{"compound": "HfIr6Si4", "space_group": "P-6m2", "system": "Hf_{Ir}^{0} (11-fold site), 33-site supercell, all Δμ = 0 relative to the elemental phases", "method": "PBEsol", "energy of formation [eV]": 0.2}
{"compound": "Ca3TaNb3N8", "space_group": "R-3m", "system": "neutral Ta-on-Nb antisite, 30-atom cell, from the pure elements", "method": "SCAN+rVV10", "remark": "doubtful: it includes the strain energy of another functional's geometry", "energy of formation [eV]": -0.2}
{"compound": "Sc3Ni7B2", "space_group": "C2/m", "system": "N_{i}^{0}, 36-site supercell, all Δμ = 0 relative to the elemental phases", "method": "LDA", "remark": "doubtful: it includes the strain energy of another functional's geometry", "energy of formation [eV]": -1.3}
{"compound": "MgNi2IrO6", "space_group": "R3", "system": "Ar_{i}^{0}, 40-site supercell, all Δμ = 0 relative to the elemental phases", "method": "BEEF-vdW", "remark": "doubtful: it includes the strain energy of another functional's geometry", "energy of formation [eV]": 7.7}
{"compound": "MgMnBi2S4Cl2", "space_group": "C2/m", "system": "Vac_{S}^{0} (4-fold site), 30-site supercell, all Δμ = 0 relative to the elemental phases", "method": "r2SCAN", "remark": "not the ground state", "energy of formation [eV]": 2.3}
{"compound": "La5Y3S8", "space_group": "R-3m", "system": "Vac_{Y}^{0}, 32-site supercell, all Δμ = 0 relative to the elemental phases", "method": "PBEsol", "energy of formation [eV]": 2.5}
{"compound": "InGa4AlSb6", "space_group": "Cm", "system": "Ga_{Sb}^{0} (site 3 of 4), 36-site supercell, all Δμ = 0 relative to the elemental phases", "method": "rev-vdW-DF2", "remark": "doubtful: it includes the strain energy of another functional's geometry", "energy of formation [eV]": 0.8}
{"compound": "TaNbC2", "space_group": "P-1", "system": "neutral C vacancy (site 1 of 5), 32-atom cell, from the pure elements", "method": "PET-OMat-S (machine-learned potential)", "energy of formation [eV]": 0.1}
{"compound": "YPt2Ge2", "space_group": "P4/nmm", "system": "Vac_{Pt}^{0} (4-fold site), 30-site supercell, all Δμ = 0 relative to the elemental phases", "method": "optB88-vdW", "remark": "doubtful: it includes the strain energy of another functional's geometry", "energy of formation [eV]": 0.4}
{"compound": "ScPdAuZn", "space_group": "F-43m", "system": "Sc_{Pd}^{0}, 32-site supercell, all Δμ = 0 relative to the elemental phases", "method": "HSE06", "remark": "doubtful: it includes the strain energy of another functional's geometry", "energy of formation [eV]": 1.9}
{"compound": "MnPd3", "space_group": "P6_3/mmc", "system": "Vac_{Mn}^{0}, 24-site supercell, μ_Mn at the Mn-rich limit", "method": "PBEsol", "energy of formation [eV]": 2.1}
{"compound": "TaMo3Ge4Si4", "space_group": "Pm", "system": "Vac_{Si}^{0} (next to 2 Ge, 2 Mo, 2 Si and 2 Ta), 24-site supercell, all Δμ = 0 relative to the elemental phases", "method": "TM", "remark": "doubtful: it includes the strain energy of another functional's geometry", "energy of formation [eV]": 3.4}
{"compound": "MoRu4Al3", "space_group": "P4/mmm", "system": "neutral Al-on-Ru antisite, 32-atom cell, from the pure elements", "method": "r2SCAN+D3(BJ)", "energy of formation [eV]": 0.9}
{"compound": "La4SnPTe2", "space_group": "P2/m", "system": "Te_{Sn}^{0}, 32-site supercell, all Δμ = 0 relative to the elemental phases", "method": "HSE06", "remark": "doubtful: it includes the strain energy of another functional's geometry", "energy of formation [eV]": -1.8}
{"compound": "Rb2ZnPo2", "space_group": "Ibam", "system": "Vac_{Po}^{0}, 30-site supercell, all Δμ = 0 relative to the elemental phases", "method": "PET-MAD-S 1.6 (machine-learned potential)", "energy of formation [eV]": 2.6}
{"compound": "Sr2InAs2", "space_group": "Cc", "system": "Vac_{In}^{0}, 30-site supercell, all Δμ = 0 relative to the elemental phases", "method": "PBEsol", "energy of formation [eV]": -0.2}
{"compound": "LaYAl2O6", "space_group": "Imm2", "system": "Vac_{Al}^{0}, 40-site supercell, all Δμ = 0 relative to the elemental phases", "method": "vdW-DF-cx", "remark": "doubtful: it includes the strain energy of another functional's geometry", "energy of formation [eV]": 12.4}
{"compound": "Ba3CaMg2", "space_group": "P4/mmm", "system": "neutral Ca vacancy, 24-atom cell, from the pure elements", "method": "HSE06", "remark": "doubtful: it includes the strain energy of another functional's geometry", "energy of formation [eV]": 0.8}
{"compound": "InAl2N2As", "space_group": "Cm", "system": "neutral Al vacancy (site 1 of 4), 36-atom cell, from the pure elements", "method": "r2SCAN", "remark": "doubtful: a label or description may not fit the structure that was computed", "energy of formation [eV]": 3.1}
{"compound": "CaAg8Zn4", "space_group": "C2/m", "system": "Ca_{i}^{0}, 26-site supercell, all Δμ = 0 relative to the elemental phases", "method": "PET-OMAD-S (machine-learned potential)", "remark": "doubtful: the cell, or its vacuum, may be too small for this result", "energy of formation [eV]": 2.1}
{"compound": "In8P6AsSb", "space_group": "Pm", "system": "Vac_{P}^{0} (site 6 of 6), 32-site supercell, all Δμ = 0 relative to the elemental phases", "method": "r2SCAN", "energy of formation [eV]": 2.5}
{"compound": "Sn2SiGeO8", "space_group": "C2", "system": "Vac_{O}^{0} (site 3 of 4), 24-site supercell, all Δμ = 0 relative to the elemental phases", "method": "r2SCAN", "energy of formation [eV]": 3.7}
{"compound": "Zr3MoRh2", "space_group": "P4/mmm", "system": "neutral Rh vacancy, 24-atom cell, from the pure elements", "method": "PBEsol", "energy of formation [eV]": 2.6}
{"compound": "CoCuAl2", "space_group": "Fm-3m", "system": "Al_{Co}^{0}, 32-site supercell, all Δμ = 0 relative to the elemental phases", "method": "BEEF-vdW", "remark": "doubtful: it includes the strain energy of another functional's geometry", "energy of formation [eV]": 1.8}
{"compound": "ZrTi2VSi8", "space_group": "Amm2", "system": "neutral Si vacancy (next to 8 Si, 2 Ti, 1 V and 1 Zr), 36-atom cell, from the pure elements", "method": "PBEsol", "energy of formation [eV]": 1.0}
{"compound": "Y2Sc3InN6", "space_group": "C2", "system": "Y_{Sc}^{0} (site 1 of 3), 36-site supercell, all Δμ = 0 relative to the elemental phases", "method": "PBEsol", "energy of formation [eV]": 0.5}
{"compound": "LaPd6Cu6", "space_group": "C2/m", "system": "N_{i}^{0}, 26-site supercell, all Δμ = 0 relative to the elemental phases", "method": "HSE06", "remark": "doubtful: it includes the strain energy of another functional's geometry", "energy of formation [eV]": 1.9}
{"compound": "Hf2Nb2WC5", "space_group": "R3m", "system": "O_{i}^{0}, 40-site supercell, all Δμ = 0 relative to the elemental phases", "method": "PBEsol", "energy of formation [eV]": 2.0}
{"compound": "CaCoMnGe2", "space_group": "I-4m2", "system": "Vac_{Co}^{0}, 25-site supercell, all Δμ = 0 relative to the elemental phases", "method": "MACE-MPA-0 (machine-learned potential)", "energy of formation [eV]": 1.1}
{"compound": "CaSb2O4", "space_group": "C2/m", "system": "H_{i}^{0}, 28-site supercell, all Δμ = 0 relative to the elemental phases", "method": "LDA", "remark": "doubtful: it includes the strain energy of another functional's geometry", "energy of formation [eV]": 0.9}
{"compound": "SrLaCuTe3", "space_group": "P-1", "system": "neutral La-on-Sr antisite, 36-atom cell, from the pure elements", "method": "r2SCAN+D3(BJ)", "remark": "doubtful: it includes the strain energy of another functional's geometry", "energy of formation [eV]": 0.4}
{"compound": "CsKMg2Sb2", "space_group": "P4mm", "system": "neutral Cs interstitial, 24-atom cell, from the pure elements", "method": "r2SCAN", "energy of formation [eV]": 2.3}